AgAuCl4 [C2/m], +3% uniaxial strain along [001] by HSE06+D3 → theoretical band gap 1.90 eV
Nb2FeIr3 [Cmmm] by DFT (PBEsol) → theoretical band gap 0.00 eV